DFT results

Sc4Bi3Te in Pmm2 / r²SCAN+rVV10 / shear modulus of elasticity: 40 GPa / modulus of elasticity: 100 GPa
K2BaSnTe4 in I-42m / r²SCAN+rVV10 / shear modulus of elasticity: 6 GPa / modulus of elasticity: 16 GPa
dysprosium gallium garnet (Dy3Ga5O12) / r²SCAN / shear modulus of elasticity: 91 GPa / modulus of elasticity: 234 GPa
Ag2HgGeSe2S2 in C2, #5 / r²SCAN / shear modulus of elasticity: 14 GPa / modulus of elasticity: 39 GPa
Tb2(CN2)NBr in Cmmm, #65 / r²SCAN / shear modulus of elasticity: 35 GPa / modulus of elasticity: 94 GPa
CuInSiTe4 in I-4, #82 / r²SCAN / shear modulus of elasticity: 18 GPa / modulus of elasticity: 45 GPa
Cs2Mg3Te4 in Ibam, #72 / r²SCAN+rVV10 / shear modulus of elasticity: 12 GPa / modulus of elasticity: 29 GPa
Mo3Cr in Fm-3m, #225 / r²SCAN / shear modulus of elasticity: 121 GPa / modulus of elasticity: 308 GPa
Fe3GaC in R-3m, #166 / r²SCAN / shear modulus of elasticity: 79 GPa / modulus of elasticity: 203 GPa
TaSb2 in C2/m, #12 / r²SCAN / shear modulus of elasticity: 78 GPa / modulus of elasticity: 190 GPa
Ba3(BO3)P in P6_3/mmc, #194 / r²SCAN / shear modulus of elasticity: 30 GPa / modulus of elasticity: 75 GPa
HfSe5 in Cmcm / r²SCAN+D4 / shear modulus of elasticity: 14 GPa / modulus of elasticity: 37 GPa
wurtzite ZnTe in P6_3mc, #186 / r²SCAN+rVV10 / shear modulus of elasticity: 25 GPa / modulus of elasticity: 64 GPa; vs expt.: ZnTe (F-43m): shear modulus = 23.5 GPa, Young's modulus = 60 GPa (polycrystal, 298 K)
MgScTi(PO4)3 in R3c, #161 / r²SCAN+U / shear modulus of elasticity: 59 GPa / modulus of elasticity: 152 GPa
MnFeGe in P-3m1, #164 / r²SCAN / shear modulus of elasticity: 56 GPa / modulus of elasticity: 141 GPa
ScO in Pmmn, #59 / r²SCAN / shear modulus of elasticity: 59 GPa / modulus of elasticity: 155 GPa
TiMoN2 in Pmmn / r²SCAN / shear modulus of elasticity: 216 GPa / modulus of elasticity: 532 GPa
Fe6BC in Pmc21 / r²SCAN / shear modulus of elasticity: 54 GPa / modulus of elasticity: 149 GPa
K2Pb2O3 in I2_13, #199 / r²SCAN+rVV10 / shear modulus of elasticity: 17 GPa / modulus of elasticity: 43 GPa
ScCuSi in Pnma, #62 / r²SCAN / shear modulus of elasticity: 68 GPa / modulus of elasticity: 172 GPa
Li2PtIn in F-43m, #216 / PBEsol / shear modulus of elasticity: 24 GPa / modulus of elasticity: 66 GPa
Sc6Ni2Al in Immm, #71 / r²SCAN / shear modulus of elasticity: 36 GPa / modulus of elasticity: 94 GPa
KScMo2O8 in P-3m1 / r²SCAN+rVV10 / shear modulus of elasticity: 20 GPa / modulus of elasticity: 52 GPa
La3AgO in Cmcm, #63 / r²SCAN / shear modulus of elasticity: 18 GPa / modulus of elasticity: 50 GPa